DFT results

With r2SCAN+rVV10, we obtain for the reaction Co(iPr-amd)2 → Co(iPr-amd)* + iPr-amd* (Co(iPr-amd)2 = bis(N,N'-diisopropylacetamidinato)cobalt) on Ru (0001), bare (cell footprint 1.57 nm²) (remark: crowded by its periodic images) a Co-N interatomic distance at the TS geometry (shorter of two bonds broken in the reaction) of 2.80 angstrom, a cobalt–nitrogen distance in the transition state for the longer of the two such bonds broken in the reaction of 3.88 angstrom and a lower bound on the saddle-point imaginary frequency of 32 cm⁻¹.